DFT results

Task: estimate the HSE06 on r²SCAN geometries result for a Ga atom (bonded to 4 O; 3.04 Å from the defect) at interstitial H (charge -1; as H on metal; nearest metals Ga at 1.7 Å, Zn at 1.7 Å, In at 3.0 Å, Ga at 3.0 Å and In at 3.2 Å) in amorphous In-Ga-Zn-O (In:Ga:Zn = 2:2:1) (remark: such values missed their lab check; a learned potential made the glass; usually not the lowest form at this charge; includes a lasting rearrangement of the glass).
Answer: ⁷¹Ga quadrupolar coupling constant C_Q -19.0 MHz

Task: estimate the HSE06 on r²SCAN geometries result for a Ga atom (neighbours O at 1.82, 1.84 and 1.87 Å; H at 1.59 Å; nearest metal In at 2.87 Å; 1.59 Å from the defect) at an O vacancy holding one H (charge -1; as H on metal; the missing O was bonded to 1 In, 2 Ga and 1 Zn; nearest metals Ga at 1.8 Å, Ga at 2.1 Å, In at 2.3 Å, Zn at 2.4 Å and In at 3.7 Å) in am-InGaZnO4 (remark: such values missed their lab check; a learned potential made the glass; metals trap two of the electrons, and in HSE06 such forms are almost never as stable as charge +1).
Answer: ⁷¹Ga quadrupolar coupling constant C_Q 17.0 MHz and asymmetry parameter η of the electric field gradient tensor 0.63

Task: estimate the HSE06 on r²SCAN geometries result for a Ga atom (bonded to 4 O; 3.64 Å from the defect) at an O vacancy (charge 0; the missing O was bonded to 2 In, 1 Ga and 1 Zn; nearest metals In at 1.8 Å, In at 1.9 Å, Ga at 2.2 Å, Zn at 2.5 Å and Ga at 3.6 Å) in amorphous In-Ga-Zn-O (In:Ga:Zn = 1:3:2) (remark: such values missed their lab check; a learned potential made the glass).
Answer: ⁷¹Ga quadrupolar coupling constant C_Q 14.2 MHz

Q: What does HSE06 on r²SCAN geometries give for a Ga atom (bonded to 4 O and 1 H; to 5 O without the defect; 2.16 Å from the defect) at interstitial H (charge -1; as H on metal; nearest metals In at 1.8 Å, Ga at 2.2 Å, Zn at 2.3 Å, In at 3.1 Å and In at 3.3 Å) in amorphous In-Ga-Zn oxide (In:Ga:Zn = 3:1:2) (remark: such values missed their lab check; a learned potential made the glass; usually not the lowest form at this charge)?
A: The ⁷¹Ga quadrupolar coupling constant C_Q is 20.4 MHz.

Q: What does r2SCAN meta-GGA give for a Ga atom (bonded to 5 O; 3.08 Å from the defect) at interstitial H (charge +1; as a hydroxyl; nearest metals Ga at 2.4 Å, In at 2.7 Å, In at 2.7 Å, Ga at 2.9 Å and Ga at 3.1 Å) in amorphous In-Ga-Zn-O (In:Ga:Zn = 4:1:1) (remark: such values missed their lab check; a learned potential made the glass)?
A: The ⁷¹Ga quadrupolar coupling constant C_Q is 6.3 MHz and the asymmetry parameter η of the electric field gradient tensor is 0.49.

Task: estimate the LAK on r²SCAN geometries result for a Ga atom (bonded to 5 O; to 4 O without the defect; 2.40 Å from the defect) at interstitial H (charge -1; as a hydroxyl; nearest metals Ga at 2.4 Å, Zn at 2.4 Å, Zn at 2.6 Å, Zn at 2.7 Å and Zn at 2.9 Å) in amorphous In-Ga-Zn-O (In:Ga:Zn = 2:1:2) (remark: such values missed their lab check; a learned potential made the glass; metals trap two of the electrons, and in HSE06 such forms are almost never as stable as charge +1; includes a lasting rearrangement of the glass).
Answer: ⁷¹Ga quadrupolar coupling constant C_Q 10.6 MHz

Q: What does r²SCAN with semicore states give for a Ga atom (bonded to 5 O at 1.83 to 1.99 Å) in amorphous In-Ga-Zn-O (In:Ga:Zn = 1:2:1) (pristine structure from quench run 1) (remark: such values missed their lab check; a learned potential made the glass)?
A: The ⁷¹Ga quadrupolar coupling constant C_Q is 10.1 MHz.

Q: What does HSE06 on r²SCAN geometries give for a Ga atom (bonded to 5 O; to 6 O without the defect; 3.03 Å from the defect) at interstitial H (charge -1; as a hydroxyl; nearest metals Ga at 2.4 Å, In at 2.5 Å, In at 2.8 Å, Ga at 2.9 Å and Ga at 3.0 Å) in amorphous In-Ga-O with In:Ga = 1:2 (remark: such values missed their lab check; a learned potential made the glass; it may ionize in a larger cell; metals trap two of the electrons, and in HSE06 such forms are almost never as stable as charge +1)?
A: The ⁷¹Ga quadrupolar coupling constant C_Q is 18.3 MHz.

Task: estimate the r2SCAN meta-GGA result for a Ga atom (bonded to 4 O; 3.77 Å from the defect) at an O vacancy holding one H (charge -1; as H on metal; the missing O was bonded to 2 In and 1 Ga; nearest metals In at 1.9 Å, Ga at 2.1 Å, In at 2.3 Å, Zn at 2.7 Å and Zn at 3.2 Å) in amorphous In-Ga-Zn-O (In:Ga:Zn = 2:1:1) (remark: such values missed their lab check; a learned potential made the glass; it may ionize in a larger cell; metals trap two of the electrons, and in HSE06 such forms are almost never as stable as charge +1).
Answer: ⁷¹Ga quadrupolar coupling constant C_Q -5.2 MHz and asymmetry parameter η of the electric field gradient tensor 0.31

Q: What does HSE06 on r²SCAN geometries give for a Ga atom (bonded to 4 O; 3.43 Å from the defect) at an O vacancy (charge 0; the missing O was bonded to 4 Ga; nearest metals Ga at 1.5 Å, Ga at 1.8 Å, Ga at 2.3 Å, Ga at 2.3 Å and Ga at 3.4 Å) in amorphous Ga2O3 (remark: such values missed their lab check; a learned potential made the glass)?
A: The ⁷¹Ga quadrupolar coupling constant C_Q is -23.9 MHz.

Q: What does r2SCAN meta-GGA give for a Ga atom (bonded to 4 O; 3.27 Å from the defect) at interstitial H (charge -1; as H on metal; nearest metals Zn at 1.7 Å, In at 2.0 Å, Zn at 2.4 Å, Zn at 3.1 Å and Ga at 3.3 Å) in amorphous In-Ga-Zn oxide (In:Ga:Zn = 1:1:4) (remark: such values missed their lab check; a learned potential made the glass; usually not the lowest form at this charge; the sign means little, as η is near 1)?
A: The ⁷¹Ga quadrupolar coupling constant C_Q is -15.9 MHz and the asymmetry parameter η of the electric field gradient tensor is 0.91.

Q: What does LAK on r²SCAN geometries give for a Ga atom (neighbours O at 1.83, 1.86 and 1.89 Å; H at 1.61 Å; nearest metal In at 3.02 Å; 1.61 Å from the defect) at an O vacancy holding two H (charge 0; as two H on metals; the missing O was bonded to 1 In, 1 Ga and 1 Zn; nearest metals Zn at 1.9 Å, Ga at 1.9 Å, In at 2.3 Å, Zn at 3.4 Å and Zn at 3.5 Å) in amorphous In-Ga-Zn-O (In:Ga:Zn = 5:1:6) (remark: such values missed their lab check; a learned potential made the glass)?
A: The ⁷¹Ga quadrupolar coupling constant C_Q is -14.9 MHz and the asymmetry parameter η of the electric field gradient tensor is 0.63.

Task: estimate the HSE06 on r²SCAN geometries result for a Ga atom (bonded to 4 O; 3.30 Å from the defect) at interstitial H (charge +1; as a hydroxyl; nearest metals Zn at 2.3 Å, In at 2.3 Å, Zn at 2.4 Å, Ga at 2.7 Å and Zn at 3.0 Å) in amorphous In-Ga-Zn-O (In:Ga:Zn = 2:1:3) (remark: such values missed their lab check; a learned potential made the glass).
Answer: ⁷¹Ga quadrupolar coupling constant C_Q 17.3 MHz

Q: What does LAK on r²SCAN geometries give for a Ga atom (neighbours O at 1.84, 1.85, 1.88 and 1.92 Å; nearest metal Ga at 2.94 Å; 2.39 Å from the defect) at an O vacancy (charge +2; the missing O was bonded to 1 In and 3 Ga; nearest metals In at 2.0 Å, Ga at 2.2 Å, Ga at 2.4 Å, Ga at 2.8 Å and Ga at 3.3 Å) in amorphous In-Ga-O with In:Ga = 1:5 (remark: such values missed their lab check; a learned potential made the glass; includes a lasting rearrangement of the glass)?
A: The ⁷¹Ga quadrupolar coupling constant C_Q is 27.2 MHz and the asymmetry parameter η of the electric field gradient tensor is 0.19.

Task: estimate the HSE06 on r²SCAN geometries result for a Ga atom (bonded to 4 O; 3.25 Å from the defect) at an O vacancy (charge 0; the missing O was bonded to 1 Ga and 2 Zn; nearest metals Zn at 1.4 Å, Ga at 1.5 Å, Zn at 2.2 Å, Ga at 3.2 Å and Ga at 3.5 Å) in amorphous Ga-Zn-O with Ga:Zn = 1:2 (remark: such values missed their lab check; a learned potential made the glass).
Answer: ⁷¹Ga quadrupolar coupling constant C_Q 23.9 MHz

Task: estimate the HSE06 on r²SCAN geometries result for a Ga atom (bonded to 4 O at 1.84 to 1.87 Å) in amorphous In-Ga-O with In:Ga = 3:1 (pristine structure from quench run 3) (remark: such values missed their lab check; a learned potential made the glass).
Answer: ⁷¹Ga quadrupolar coupling constant C_Q 11.6 MHz

Task: estimate the LAK on r²SCAN geometries result for a Ga atom (bonded to 4 O; 3.67 Å from the defect) at interstitial H (charge +1; as a hydroxyl; nearest metals In at 2.7 Å, In at 2.7 Å, Ga at 2.8 Å, In at 2.8 Å and In at 2.9 Å) in amorphous In-Ga oxide (In:Ga = 1:1) (remark: such values missed their lab check; a learned potential made the glass; includes a lasting rearrangement of the glass).
Answer: ⁷¹Ga quadrupolar coupling constant C_Q -12.0 MHz

Q: What does LAK on r²SCAN geometries give for a Ga atom (bonded to 4 O; 3.96 Å from the defect) at an O vacancy holding one H (charge -1; as H on metal; the missing O was bonded to 1 Ga and 3 Zn; nearest metals Zn at 1.4 Å, Zn at 1.4 Å, Zn at 1.6 Å, Zn at 3.4 Å and Zn at 3.4 Å) in amorphous In-Ga-Zn-O (In:Ga:Zn = 1:3:6) (remark: such values missed their lab check; a learned potential made the glass; metals trap two of the electrons, and in HSE06 such forms are almost never as stable as charge +1)?
A: The ⁷¹Ga quadrupolar coupling constant C_Q is -20.9 MHz.

Task: estimate the r2SCAN meta-GGA result for a Ga atom (bonded to 4 O at 1.82 to 1.89 Å) in amorphous Ga-Zn oxide (Ga:Zn = 2:1) (defect-free, quenched sample 1) (remark: such values missed their lab check; a learned potential made the glass; the sign means little, as η is near 1).
Answer: ⁷¹Ga quadrupolar coupling constant C_Q 15.5 MHz and asymmetry parameter η of the electric field gradient tensor 0.98

Q: What does r2SCAN meta-GGA give for a Ga atom (bonded to 5 O; to 4 O without the defect; 3.36 Å from the defect) at an O vacancy holding one H (charge -1; as H on metal; the missing O was bonded to 2 In, 1 Ga and 1 Zn; nearest metals In at 1.8 Å, In at 1.9 Å, In at 2.7 Å, In at 3.3 Å and Ga at 3.6 Å) in amorphous In-Ga-Zn-O (In:Ga:Zn = 5:1:3) (remark: such values missed their lab check; a learned potential made the glass; it may ionize in a larger cell; metals trap two of the electrons, and in HSE06 such forms are almost never as stable as charge +1)?
A: The ⁷¹Ga quadrupolar coupling constant C_Q is 11.2 MHz and the asymmetry parameter η of the electric field gradient tensor is 0.89.

Task: estimate the r2SCAN meta-GGA result for a Ga atom (bonded to 4 O; 3.48 Å from the defect) at an O vacancy (charge 0; the missing O was bonded to 1 In, 1 Ga and 2 Zn; nearest metals In at 1.5 Å, Zn at 2.2 Å, Zn at 2.3 Å, Ga at 2.7 Å and Zn at 3.5 Å) in amorphous In-Ga-Zn-O (In:Ga:Zn = 1:1:2) (remark: such values missed their lab check; a learned potential made the glass).
Answer: ⁷¹Ga quadrupolar coupling constant C_Q 24.5 MHz and asymmetry parameter η of the electric field gradient tensor 0.47

Task: estimate the r2SCAN meta-GGA result for a Ga atom (bonded to 4 O; to 5 O without the defect; 2.14 Å from the defect) at an O vacancy holding one H (charge +1; as H on metal; the missing O was bonded to 2 In and 2 Ga; nearest metals Ga at 2.1 Å, In at 2.2 Å, In at 2.2 Å, Ga at 2.4 Å and In at 3.5 Å) in amorphous In-Ga-Zn oxide (In:Ga:Zn = 3:2:1) (remark: such values missed their lab check; a learned potential made the glass).
Answer: ⁷¹Ga quadrupolar coupling constant C_Q 9.6 MHz and asymmetry parameter η of the electric field gradient tensor 0.70